Q: What does rev-vdW-DF2 give for N$_{2}$H$_{4}$* → 2 NH$_{2}$* on acac-precovered Mo(110) (2.3 acac/nm²) (1.75 nm² cell, acac: acetylacetonate) (remark: the layer has a lower arrangement that the search missed)?
A: The transition-state N–N bond length for the bond being broken is 1.84 Å, the ν$_{imag}$ of the transition state (magnitude, slab frozen) is 542 cm^-1, the Bader charge on the adsorbate in the transition state (net) is -0.17 e and the ΔZPE‡ (forward) is -0.12 eV.